Q: What does r2SCAN meta-GGA give for a Σ = 5 (210) CSL boundary of Cu in its second atomic arrangement with O inserted in cavity no. 1?
A: The volume expansion per unit boundary area is 0.497 Å and the RA is 0.569 fΩ m².

Task: estimate the r2SCAN meta-GGA result for a Σ17(410) copper grain boundary with carbon segregated to interstitial site 3.
Answer: volume expansion per unit boundary area 0.476 Å and RA 0.521 fΩ m²